We ran PBEsol on HSE06 geometries on a defect pair of interstitial O and interstitial C (O_i–C_i) in diamond cubic Si (space group Fd-3m) (charge +1, spin 1/2, about Cs symmetry, nucleus: Si with 1 O at 1.77 Å, 1 C at 1.82 Å and 3 Si at 2.32 to 2.59 Å, 1.82 Å from the atom with the most spin, mean of 2 alike) (remark: sensitive to the k-mesh; rough, as it's sensitive to the k-mesh; the isotropic part lacks core polarization) and found that its isotropic hyperfine constant a(²⁹Si) is 11.5 MHz and its A_dip(²⁹Si) (A∥ = A_iso + 2A_dip) is -0.24 MHz.
When a defect pair of Si-site P and Si-site C (P_Si–C_Si) in beta-Si3N4 (charge 0, spin 1/2, about C1 symmetry, nucleus: Si with 4 N at 1.72 to 1.76 Å, 2.73 Å from the atom with the most spin) is calculated with DD-PBE0 on HSE06 geometries (remark: the isotropic part lacks core polarization), the isotropic hyperfine constant a(²⁹Si) is -48.6 MHz and the A_dip(²⁹Si) (A∥ = A_iso + 2A_dip) is -2.56 MHz.
We ran PBEsol on HSE06 geometries on a vacancy of Si next to interstitial H in 4H-SiC (space group P63mc) (4H polytype, charge -1, spin 1, on the hexagonal site of Si, about C3v symmetry, nucleus: Si with 4 C at 1.83 to 1.91 Å, 1.83 Å from the atom with the most spin, mean of 6 alike) (remark: the isotropic part lacks core polarization) and found that its isotropic hyperfine constant a(²⁹Si) is 8.18 MHz and its A_dip(²⁹Si) (A∥ = A_iso + 2A_dip) is -0.43 MHz.
We ran hybrid DFT (HSE06) on C on Si's site next to interstitial O in alpha-quartz SiO2 (space group P3221) (charge +1, spin 1/2, about C1 symmetry, nucleus: Si with 4 O at 1.61 to 1.62 Å, 3.75 Å from the atom with the most spin) (remark: the isotropic part lacks core polarization) and found that its isotropic hyperfine constant a(²⁹Si) is -0.49 MHz and its A_dip(²⁹Si) (A∥ = A_iso + 2A_dip) is -0.29 MHz.